CHGNet 0.3.0 (machine-learned potential) gives CdZnW2O8 (P2, No. 3) (remark: without LO-TO splitting) a maximum zone-center phonon frequency (no LO-TO splitting) of 827 cm^-1.

EAM (force field) gives TaW2Mo (Pmmm) (remark: without LO-TO splitting) a maximum zone-center phonon frequency (no LO-TO splitting) of 241 cm^-1.